First-principles data

Calculations on HfTiS2 (space group P-6m2) with r2SCAN yield a net magnetization of 0.00 μB per atom.

Calculations on cubic yttrium hydride oxide (space group F4̄3m) with r2SCAN yield a net magnetization of 0.00 μB per atom.

Calculations on Lu₃TaO₇ (space group P2₁/c) with r2SCANh yield a net magnetization of 0.00 μB per atom.

With r2SCANh, we obtain for Sr₃GeH₂ (space group Cmcm) a net magnetization of 0.00 μB per atom.

With r2SCAN, we obtain for LaCo₂Se₂ (space group I4/mmm) a net magnetization of 0.00 μB per atom.

With r2SCAN+rVV10, we obtain for MnOBr (space group P2₁/m) a net magnetization of 0.00 μB per atom.

Calculations on Hf3Sb (space group Pm-3n) with PBE yield a net magnetization of 0.00 μB per atom.

Calculations on ordered AuBr₀.₇₅Cl₀.₂₅ (space group Imm2) with r2SCAN+D4 yield a net magnetization of 0.00 μB per atom.

Calculations on LiMgF₃ (space group R3̄) with r2SCAN yield a net magnetization of 0.00 μB per atom.

Calculations on Hg₆Si₃Te₁₁ (space group P1) with r2SCAN yield a net magnetization of 0.00 μB per atom.

Calculations on Fe₂Co₄AlSi (space group P4/mmm) with r2SCAN yield a net magnetization of 1.38 μB per atom. As measured, Co2FeAl0.5Si0.5 (alloy, Heusler, Fm-3m) has a saturation moment per atom of 1.38 μB (epitaxial film, SQUID magnetometry).

Calculations on LiNi₄O₄F (space group C2/m) with r2SCAN+U yield a net magnetization of 0.00 μB per atom.